Calculated properties

trigonal Ga5InSb5As in P3m1 was studied in GGA-PBEsol, where its mean atomic volume equals 29 Å^3/atom.
monoclinic Ge2SSe3 in C2 was studied in PET-OMat-S (machine-learned potential), where its K_0 equals 15 GPa.
Within r²SCAN, tetragonal cadmium zinc sulfide (Cd3Zn2S5) in I-4m2 is found to have a mean atomic volume of 23 Å^3/atom.
Within LDA+U, orthorhombic titanium orthosilicate in Cmmm (pressure: 20 GPa) is found to have a theoretical band gap of 1.4 eV.